Computed values

crystal  symmetry  system  functional  calculated band gap [eV]
W2N3  P63/mmc  +3.6% uniaxial strain along [0001]  HISS+SOC  0.00
PbBi2Te2Se2  P2/m  +1.5% uniaxial strain along [100]  N12-SX  0.85
AgCuIn2S4  P1  -  HSE06  0.56
ZnAsP  C2  -  BEEF-vdW  0.00